DFT results

GGA-PBE predicts that Na<sub>2</sub>Bi<sub>2</sub>S<sub>3</sub>Se [Imm2] (uniaxial strain ε = +1.6% along [001]) has a lattice constant a of 5.714 Å, a lattice constant b of 5.787 Å, a lattice constant c of 12.14 Å, a density of 5.288 g/cm³, a mean distance to the nearest neighbour of 2.842 Å and a shortest distance from S to its first shell of neighbours of 2.819 Å. GGA-PBE predicts that Ga3Al2Sb2As3 [Imm2] has a hole mass (harmonic mean over directions) of 0.258 m_e. GGA-PBEsol gives Sn<sub>3</sub>Si [P3m1] a volume of 31 Å³ per atom. GGA-PBEsol gives Ca<sub>4</sub>AsSbO [I4mm] a lattice constant a of 4.552 Å, a lattice constant c of 15.97 Å, a density of 3.743 g/cm³ and a mean distance to the nearest neighbour of 2.598 Å. GGA-PBEsol gives Li8HfO6 [R-3] (+0.8% biaxial strain in the (0001) plane) a strain normal to the (0001) plane of -0.467 %. DFT-LDA gives Al3As2Sb [Cm] (remark: doubtful) a mean electron effective mass of 0.33 electron masses. PBE+D3(BJ) gives In<sub>2</sub>TeSe [R3m] a volume of 32 Å³ per atom. GGA-PBE predicts that B<sub>4</sub>PAsSb<sub>2</sub> [Pm] has a formation energy of 0.1 eV per atom. GGA-PBEsol gives cattierite (CoS<sub>2</sub>) a density of 5.199 g/cm³, a lattice constant a of 5.397 Å and a mean distance from the S site to its 3 nearest neighbours of 2.229 Å. In the lab, it shows a density of 4.82 g/cm³ (cattierite, natural mineral, minor Ni and Fe) and a = 5.535 Å. GGA-PBEsol predicts that BaSrZr2O6 [Fm-3m] (on the lattice of BaSrTi2O6) has a theoretical band gap of 3.4 eV. MACE-MPA-0 (machine-learned potential) gives YGaN<sub>2</sub> [P3m1] (remark: without LO-TO splitting) a highest zone-center phonon frequency of 520 cm⁻¹. GGA-PBE gives MgHgF<sub>4</sub> [Cmmm] (biaxially strained by +1.6% in the (100) plane) a volume of 15 Å³ per atom. PBE+D3(BJ) gives P2Pd [I4/mmm] a lowest optical phonon at the zone centre (negative if imaginary) of -202.2 cm⁻¹. rev-vdW-DF2 predicts that TiMo<sub>2</sub>PtTe<sub>8</sub> [Pmm2] has a density of states within about 0.4 eV of the Fermi level of 0.266 states/eV per atom. PBE+D3(BJ) predicts that Cu3Au-type La<sub>3</sub>In has a density of states within about 0.2 eV of the Fermi level of 1.325 states/eV per atom, a shear modulus (Hill average) of 21.11 GPa, a Young's modulus (Hill average) of 54.19 GPa, an elastic constant C11 of 61.68 GPa, an elastic constant C12 of 31.80 GPa and an elastic constant C44 of 26.61 GPa. SevenNet-0 (machine-learned potential) gives Pt<sub>2</sub>NiCu [P-6m2] a lowest optical phonon at the zone centre (negative if imaginary) of 47.81 cm⁻¹. GGA-PBE predicts that BaTi<sub>2</sub>HfO<sub>6</sub> [P4/mmm] has a density of 6.978 g/cm³, a mean distance to the nearest neighbour of 2.086 Å, a lattice constant a of 3.951 Å, a lattice constant c of 7.737 Å and a mean distance from the Ti site to its 6 nearest neighbours of 1.969 Å. GGA-PBEsol predicts that Sc<sub>2</sub>Ga<sub>2</sub>AlN<sub>5</sub> [C2/m] has a theoretical band gap of 1.2 eV. PBE+D3(BJ) predicts that WMoS<sub>2</sub>Se<sub>2</sub> [P-6m2] (biaxially strained by +0.5% in the (0001) plane) (remark: without LO-TO splitting) has a highest zone-center phonon frequency of 453 cm⁻¹. GGA-PBE gives Na2TaNbO6 [R3] a lowest optical phonon at the zone centre (negative if imaginary) of 76.85 cm⁻¹. DFT-LDA predicts that As3Sb [Pm] (at 1 GPa) (remark: without LO-TO splitting) has a highest zone-center phonon frequency of 216 cm⁻¹. Stillinger-Weber (force field) predicts that CdHgS<sub>2</sub> [R3m] has an elastic constant C44 of 29.37 GPa, a Poisson's ratio (Hill average) of 0.286, a longitudinal speed of sound in a polycrystal of 4.148 km/s, a transverse speed of sound in a polycrystal of 2.272 km/s and an elastic Debye temperature of 257.9 K. PET-MAD-S 1.6 (machine-learned potential) gives TaMoC2 [C2/m] a shear modulus (Hill average) of 133.6 GPa, a Young's modulus (Hill average) of 344.0 GPa, a Poisson's ratio (Hill average) of 0.288, a longitudinal speed of sound in a polycrystal of 6.221 km/s, a transverse speed of sound in a polycrystal of 3.395 km/s and an elastic Debye temperature of 510.3 K. GGA-PBEsol predicts that AlBNP [P3m1] (biaxially strained by -1% in the (0001) plane) has a volume of 11 Å³ per atom.